Computed values

Calculations on monoclinic AuAg in Pm, No. 6 with DFT-PBEsol yield a smallest first-neighbour distance of silver of 2.850 Å and a distance from silver to the furthest atom in its first coordination sphere of 2.907 Å.
Calculations on Ag3Cu3AlSn in Pm with DFT-r2SCAN yield a smallest first-neighbour distance of silver of 2.729 Å and a distance from silver to the furthest atom in its first coordination sphere of 3.141 Å.
Calculations on sylvanite (AuAgTe4) with DFT-PBEsol yield a smallest first-neighbour distance of silver of 2.735 Å and a distance from silver to the furthest atom in its first coordination sphere of 3.102 Å.
With DFT-PBEsol, we obtain for monoclinic Ag3Cu3Sn2 in Pm, No. 6 a smallest first-neighbour distance of silver of 2.693 Å and a distance from silver to the furthest atom in its first coordination sphere of 3.127 Å.
With DFT-r2SCAN, we obtain for monoclinic AgCu4 in C2/m, No. 12 a smallest first-neighbour distance of silver of 2.630 Å and a distance from silver to the furthest atom in its first coordination sphere of 2.682 Å.
Calculations on monoclinic CoAgAlAs in Pm, No. 6 with DFT-PBE yield a smallest first-neighbour distance of silver of 2.650 Å and a distance from silver to the furthest atom in its first coordination sphere of 3.073 Å.
With DFT-PBE, we obtain for monoclinic Ag2CuIn3Sn2 in Pm, No. 6 a smallest first-neighbour distance of silver of 2.814 Å and a distance from silver to the furthest atom in its first coordination sphere of 3.284 Å.
Calculations on monoclinic TaW3Ag in Cm, No. 8 with DFT-r2SCAN yield a smallest first-neighbour distance of silver of 2.717 Å and a distance from silver to the furthest atom in its first coordination sphere of 3.237 Å.
With DFT-PBE, we obtain for monoclinic Co2AgAl3 in Cm, No. 8 a smallest first-neighbour distance of silver of 2.526 Å and a distance from silver to the furthest atom in its first coordination sphere of 3.061 Å.
Calculations on monoclinic W4Mo2Ir3Ag3 in Pm, No. 6 with DFT-r2SCAN yield a smallest first-neighbour distance of silver of 2.746 Å and a distance from silver to the furthest atom in its first coordination sphere of 2.880 Å.
Calculations on monoclinic AlAg in C2/m, No. 12 with DFT-PBE yield a smallest first-neighbour distance of silver of 2.784 Å and a distance from silver to the furthest atom in its first coordination sphere of 3.017 Å.
With DFT-PBEsol, we obtain for monoclinic Lu4Ag2LiCuS8 in Cm, No. 8 a smallest first-neighbour distance of silver of 2.422 Å and a distance from silver to the furthest atom in its first coordination sphere of 2.548 Å.